KMnAuS2 (Cmme) by r2SCAN+rVV10 => closest Au–S contact distance 2.32 Å, closest Mn–S contact distance 2.43 Å, closest K–S contact distance 3.23 Å
tetragonal Cs3PaS8 (I-42m) by r2SCAN+rVV10 shifted to the HSE06 gap => photon energy at which the direct absorption coefficient reaches 1 μm⁻¹ 2.85 eV, theoretical E_onset − E_g 0.10 eV, photon energy at which the direct absorption coefficient reaches 10 μm⁻¹ 2.95 eV, α_direct at λ = 589 nm 0.00 per μm, ideal PCE at 0.5 μm absorber thickness (direct transitions only) 6.2 %
monoclinic FrSc(CO3)2 (C2/c) by r2SCAN shifted to the HSE06 gap => photon energy at which the direct absorption coefficient reaches 1 μm⁻¹ 5.93 eV, theoretical E_onset − E_g 0.56 eV, photon energy at which the direct absorption coefficient reaches 10 μm⁻¹ 6.57 eV, α_direct at λ = 589 nm 0.00 per μm, ideal PCE at 0.5 μm absorber thickness (direct transitions only) 0.0 %
MnTi2S4 (C2/m) by DFT-r2SCAN => K/G 1.49, longitudinal sound velocity v_L 5.96 km s⁻¹, transverse sound velocity 3.55 km s⁻¹, Debye-averaged speed of sound 3.93 km s⁻¹, Debye temperature 449 K, minimum lattice thermal conductivity 1.1 W/mK